Calculated properties

Q: What does PBE+U give for Gd3Ga2Al10 [Imm2]?
A: The volume is 20 Å3/atom.

Q: What does rVV10 give for γ-GaSe?
A: The lowest optical-branch frequency at the BZ center (negative for an imaginary mode) is 54.50 1/cm.

Task: estimate the PBEsol+D3 result for KAlGeO4 [P31c] (in the KAlSiO4 lattice).
Answer: computed minimum vertical band gap 3.968 eV

Q: What does DFT (PBE) give for Sr2HfTiO6 [Pmm2] (-1.5% (010) biaxial strain) (remark: doubtful)?
A: The electron effective mass is 0.90 m_e.